DFT results

We ran r²SCAN+rVV10 on Si substituting for Ga (site 6 of 8) in Ga4P3As (space group R3m) (1 in 24) and found that its energy of substitution is 1.70 eV.
We ran r²SCAN on a neutral Ni-on-Mo antisite in MoNiB2 (space group Pnma) (32-atom cell) and found that its electronic DOS in a window of about ±0.4 eV centered on the Fermi energy is 0.344 states/eV per atom.
When a scandium-on-hafnium substitution (site 4 of 4) in Hf7TiC8 (space group C2/m, monoclinic) (dopant: Sc, 14.3%) is calculated with r²SCAN, the cell parameter a is 11.29 Å, the b is 6.517 Å, the unit-cell parameter c is 5.637 Å, the doped-site bond distance d_avg, averaged over the 6 nearest neighbours is 2.323 Å and the atomic volume change ΔΩ/Ω0 is -0.004 %.
When a (11-20) slab of RbCrVCl6 (roughly 9 Å in thickness, outermost Cl sites occupied by I) is calculated with r²SCAN, the EA is 5.42 eV.
We ran HSE on a barium-on-lanthanum substitution in La2AgF8 (space group C2/m, monoclinic) (substituted fraction x = 1/6) and found that its electronic DOS in a window of about ±0.4 eV centered on the Fermi energy is 0.161 states/eV per atom.
We ran LDA on a bismuth-on-arsenic substitution in Pd7ZnAs2Te2 (space group I4/mmm, tetragonal) (substituted fraction x = 1/4) and found that its electronic DOS in a window of about ±0.4 eV centered on the Fermi energy is 0.434 states/eV per atom.
When a vanadium-on-tantalum substitution in Ti3TaC2N2 (space group R-3m, rhombohedral) (substituted fraction x = 1/4) is calculated with r²SCAN+SOC, the energy of substitution is 0.39 eV.
When CaMn2As2 (space group P-3m1) is calculated with HISS, the calculated widest DOS gap near the Fermi level EF is 1.511 eV, the calculated ε(lowest unoccupied) − ε(highest occupied) is 1.511 eV and the highest spin magnetic moment among all atomic sites is 4.548 μ_B.
We ran GGA-PBEsol on an In2SnTeO8(100) slab (space group Cmmm, orthorhombic) (slab thickness = 10.0 Å) and found that its calculated energy band gap is 0.00 eV.
We ran HISS+SOC on a CsLi2Sb(100) slab (space group Pmmn, orthorhombic) (slab thickness = 14.3 Å) and found that its EA is 2.06 eV.
When a chromium-on-manganese substitution in lithium permanganate (LiMnO4) (space group Cmcm, orthorhombic) (dopant: Cr, 25%) is calculated with PBEsol+U (remark: doubtful), the total spin moment ms of the cell is 0.001 μ_B and the highest spin magnetic moment among all atomic sites is 0.001 μ_B.
We ran r²SCAN on Ru2Co (space group P-3m1, trigonal) (remark: doubtful) and found that its formation energy per atom is 0.21 eV/atom.
When a (10-10) slab of Sc3Ru2Ir (~8 Å thick ({211} of the parent cubic lattice), outermost Ir replaced by Pt) is calculated with LDA, the electronic DOS in a window of about ±0.2 eV centered on the Fermi energy is 0.634 states/eV per atom.
We ran vdW-DF-cx on Y4ScSe4 (space group I4/m, tetragonal) (remark: doubtful: it includes the strain energy of another functional's geometry) and found that its formation energy per atom is -1.62 eV/atom.
We ran HSE on CrAl8 (space group I4/mmm, tetragonal) and found that its net magnetization is 0.41 Bohr magnetons per atom.
We ran r²SCAN+rVV10 on NiAuSn4 (space group P21/c, monoclinic) and found that its calculated energy band gap is 0.00 eV.
When Sr2Pd3InSn4 (space group P-4m2, tetragonal) is calculated with optB88-vdW, the electronic DOS in a window of about ±0.4 eV centered on the Fermi energy is 0.443 states/eV per atom.
We ran HLE16 on a CuPbAsO4(001) slab (space group P-1, triclinic) (slab thickness = 15.0 Å) and found that its EA is 5.57 eV.
We ran GGA-PBEsol on an Au8In(100) slab (space group C2/m, monoclinic) (slab thickness = 8.6 Å) (remark: doubtful) and found that its electronic DOS in a window of about ±0.2 eV centered on the Fermi energy is 0.312 states/eV per atom.
When the (100) surface of RuIr2Cu2Al4 (space group I-4m2) (4.0 Å film) is calculated with HSE12s, the calculated energy band gap is 0.17 eV.
When Co3Pd2 (space group P-6m2) is calculated with PBEsol+DMFT, the maximum PM-phase persistent d-shell moment is 1.732 μ_B and the largest instantaneous d-shell magnetic moment is 1.958 μ_B.
When a (100) slab of Fe10Si (roughly 10 Å in thickness, outermost Fe sites occupied by Ni) is calculated with r²SCAN, the calculated energy band gap is 0.00 eV.
When a two-dimensional crystal of In2TeS is calculated with r²SCAN (remark: doubtful), the ionization energy is 5.95 eV.
When a mercury-on-gallium substitution in delafossite copper(I) gallium oxide (space group R-3m, rhombohedral) (dopant: Hg, 25%) is calculated with LDA (remark: doubtful), the total spin moment ms of the cell is 0.274 μ_B and the highest spin magnetic moment among all atomic sites is 0.034 μ_B.